Calculated properties

CdBeS$_{2}$ in Pmc2$_{1}$, No. 26, Be vacancy diffusion, ion charge: 2, path: the easiest that leads in all three directions by r2SCAN on a learned potential's paths -> migration energy for three-dimensional diffusion on the ion's own sublattice alone 4.21 eV